DFT results

4H-silicon carbide, aluminum at the silicon position, Si_h site, net magnetic moment 1 μB when the charge is 0 and 0 μB when it is -1; DD-r2SCAN; mass-weighted displacement ΔQ between the charge states (0/-1): 0.54 amu^½ Å; largest displacement of an atom between the charge states (0/-1): 0.05 Å
gas-phase reaction ZnMe(OAc) → ZnMe + OAc; a collision-limit estimate on PBE0-D3(BJ) (remark: not checked against measurements); log10 of an upper bound on the high-pressure rate constant in s⁻¹ (200 °C): -28.2; log10 of an upper bound on the high-pressure rate constant in s⁻¹ (300 °C): -20.1; log10 of an upper bound on the high-pressure rate constant in s⁻¹ (400 °C): -14.4
Ni(iPr-dad) adsorbed on Ni/Si-terminated NiSi(111), iPr-dad: 1,4-diisopropyl-1,4-diazabutadiene; optB88-vdW//rev-vdW-DF2 (remark: the same calculation in rev-vdW-DF2 missed its lab check); formation energy (against Ni(s), CH4(g), NH3(g) and H2(g)): 4.68 eV
Si3Ge:In (P-4m2, [In] = 7.5×10²⁰ cm⁻³, 2.08% of Si sites), ordered alloy, periodic array of neutral dopants, site beside 2 Si and 2 Ge, at the undoped r2SCAN lattice, site symmetry mm2, no spin-orbit coupling; LAK on r2SCAN geometries (remark: not checked against measurements; another form is close in energy, and other methods may prefer it); shift on doping of the lowest level into which the valence band edge splits: 0.145 eV; spectral weight of the lowest level into which the valence band edge splits: 45 %; shift on doping of the second-lowest level into which the valence band edge splits: 0.204 eV; spectral weight of the second-lowest level into which the valence band edge splits: 42 %
the gas-phase ligand exchange RhCl3 + Si2H6 → RhHCl2 + SiH3SiH2Cl; PBE0-D3(BJ)//ωB97X-D3(BJ) (remark: not checked against measurements; a ground state's spin is unsure); activation enthalpy at 298 K (from separated reactants, triplet path): -73.2 kJ/mol
(110)-stacked superlattice of perovskite-structured SrTiO3 and BaTiO3, period of 1 + 3 cation planes, relaxed to zero stress, Pm; HSE06 on r2SCAN+rVV10 geometries (remark: not checked against measurements); calculated band gap: 3.72 eV
fluorinated silica glass (SiOF) at 7 at.% F (simulated as Si36F8O68), reaction Si-F + H2O → Si-OH + HF of one molecule with one Si-F bond, one site selected for low TS energy, d(Si–F) = 1.59 Å, attacked Si with 1 F and 3 O neighbors, leaving F with 1 Si; r2SCAN+rVV10 (remark: barely checked against measurements; the glass is a bond-switching model; probably about 0.2 eV too low, to judge by coupled cluster on molecules); transition-state energy (relative to the free gas and the empty glass): 0.65 eV; activation barrier (from the molecule's lowest state beside the bond): 1.10 eV
gas-phase ion-pair formation e⁻ + MgH(OEt) → Mg(OEt)⁺ + H⁻ + e⁻; ωB97M-V//ωB97X-D3(BJ) (remark: not checked against measurements); thermochemical threshold energy at 0 K: 9.51 eV
clean α-Al2O3(0001) slab, N atom (in C6H18N3Zr; bonded to 2 C and Zr, and to Al of the surface; one of 2 alike) of reacted ZrCp(NMe2)3 (split into C6H18N3Zr (on Al and O) and C5H5 (on Al)), at a coverage of 0.73/nm²; PBEsol ΔSCF on r2SCAN+rVV10 geometries (remark: not checked against measurements; other products may be lower); core-level N 1s binding-energy shift (relative to N bonded to 2 C and Zr in gaseous ZrCp(NMe2)3): 0.84 eV
gaseous XeF2⁺, doublet, cation of: xenon difluoride; ωB97X-D3(BJ); Hirshfeld charge on the Xe atom: 1.09 e; Hirshfeld charge on each F atom: -0.05 e; Hirshfeld spin population on the Xe atom: 0.45; Hirshfeld spin population on each F atom: 0.27
conversion of ScI3* + Al* to ScI2* + AlI* over Al3Sc(111) with a mixed Al–Sc termination; harmonic transition-state theory on optB88-vdW//rev-vdW-DF2 (remark: the same calculation in rev-vdW-DF2 missed its lab check on barriers); log10 of the forward rate constant in s⁻¹ (200 °C, per site at unit coverages): 2.2; log10 of the forward rate constant in s⁻¹ (300 °C, per site at unit coverages): 4.0; log10 of the forward rate constant in s⁻¹ (400 °C, per site at unit coverages): 5.2; log10 of the backward rate constant in s⁻¹ (300 °C, per site at unit coverages): 12.1
diffusion of the Si self-interstitial along the (101) twin boundary in C54 TiSi2, with a the shortest axis and c the longest; RPBE (remark: not checked against measurements); migration barrier (along [010]): 0.35 eV
AcOOH-mediated oxidation of the silicon model compound SiH2(OH)–SiH(SiH3)2 at its Si–Si bond in water, 3 additional explicit water molecules, 1 M etchant, stepwise oxidation; r2SCAN-D4/SMD//B3LYP-D4 (remark: this method missed its lab check); Gibbs energy of the reactant complex relative to the separated reactants (25 °C): 19.2 kJ/mol; Gibbs energy of the first intermediate relative to the separated reactants (adduct, 25 °C): 51.3 kJ/mol; Gibbs energy of the second intermediate relative to the separated reactants (adduct, 25 °C): 33.4 kJ/mol; Gibbs energy of the third transition state relative to the separated reactants (Si-O forms, Si-Si breaks, O-O breaks and 2 H transfers, 25 °C): 41.7 kJ/mol; Gibbs energy of the product complex relative to the separated reactants (25 °C): -481.8 kJ/mol
the reaction CH2NH2* → CH2* + NH2* on Si-terminated TaSi2(10-12); optB88-vdW//rev-vdW-DF2 (remark: not checked against measurements; the surface itself rearranges); reaction energy (each species adsorbed separately): -0.77 eV
amorphous In2O3, O atom (bonded to 3 In; 3.07 Å from the defect) at an O vacancy holding two H (charge 0; as two H on metals; the missing O was bonded to 4 In; nearest metals In at 2.0 Å, In at 2.2 Å, In at 2.3 Å, In at 2.6 Å and In at 3.7 Å); LAK on r2SCAN geometries (remark: such values missed their lab check; a learned potential made the glass); quadrupole coupling C_Q of ¹⁷O: 5.08 MHz
otherwise H-passivated Si(001)-2×1 surface with rebonded SB steps, reaction SiH3* + H* → SiH2* + H2(g) (elimination from an adsorbed fragment; the group's H leaves with the other site's H) at two neighbouring rebonded atoms at a step's foot (Si-SiH3 and Si-H), periodic surface cell, 4.73 nm²; HSE06-D3(BJ)//r2SCAN+rVV10 (remark: not checked against measurements); activation barrier: 3.03 eV; reverse barrier (from the adsorbed products): 1.86 eV
LiLuSn (space group P63mc), r2SCAN structure; r2SCAN + SOC; mean Fermi velocity: 4.66 ×10⁵ m/s
a-SiO2 (4.1 OH/nm²), reaction OH* + PhPO3H2 → C6H6O3P* + H2O (PhPO3H2 = phenylphosphonic acid), 10 Pa gas pressure, 1.45 nm² cell; transition-state theory on HSE06-D3(BJ)//r2SCAN+rVV10 (remark: r2SCAN+rVV10 missed its lab check on sticking probabilities; one patch of a glass that a learned potential made; the slab has a lower form); log10 of the net rate per site in s⁻¹, ignoring competing reactions (150 °C): 2.5; log10 of the net rate per site in s⁻¹, ignoring competing reactions (250 °C): 4.0; log10 of the net rate per site in s⁻¹, ignoring competing reactions (350 °C): 4.0; log10 of the net rate per site in s⁻¹, ignoring competing reactions (450 °C): 3.2
C2Lu2Re (space group No. 62), r2SCAN cell and atomic positions, with c > a > b; LAK + Boltzmann transport with a constant mean free path (remark: the same calculation in r2SCAN missed its lab check); ordinary weak-field Hall coefficient at 295 K (negative if electron-like) (field along a): -1.51 ×10⁻¹⁰ m³/C; ordinary weak-field Hall coefficient at 295 K (negative if electron-like) (field along b): 12.7 ×10⁻¹⁰ m³/C; ordinary weak-field Hall coefficient at 295 K (negative if electron-like) (field along c): 0.120 ×10⁻¹⁰ m³/C; ordinary weak-field Hall coefficient at 295 K (negative if electron-like) (averaged over directions): 3.78 ×10⁻¹⁰ m³/C
interstitial H in amorphous InGaZnO4 (cooled at 270 K/ps), 168-atom sample no. 5, Fermi level at the conduction band minimum, against ½H2; HISS (remark: a learned potential made the glass; not checked against measurements; includes a lasting rearrangement of the glass); formation energy at the most stable site (charge -1, as a hydroxyl beside two trapped electrons): -1.56 eV
the reaction CHC* + O* → C2* + OH* on Rh(211); r2SCAN+rVV10//rev-vdW-DF2 (remark: the same calculation in rev-vdW-DF2 missed its lab check; the slab's lower magnetic state isn't used); activation barrier from the separately adsorbed reactants: 2.11 eV
gaseous NiF(OH), name: fluoro(hydroxo)nickel; B2GP-PLYP-D3(BJ)//ωB97X-D3(BJ) (remark: not checked against measurements; spin-contaminated); vertical electron affinity: 1.65 eV; adiabatic electron affinity: 1.86 eV; anion vertical detachment energy: 2.03 eV
CuSiTi (space group No. 62), r2SCAN cell and atomic positions, with c > a > b; r²SCAN; ballistic conductance per area (across the (111) plane): 0.383 ×10¹⁵ S/m²
C dangling bond (three Si back bonds) near the interface of SiO2 with the polar faces of 4H-SiC, 0.8 Å into the 4H-SiC from interface 2, the C face, (000-1), of 4H-SiC against SiO2, total charge 0, reaction: C• + H2 → C-H + H; RPBE (remark: one path at one site in one model; the same calculation in HSE06 missed its lab check); forward barrier: 0.01 eV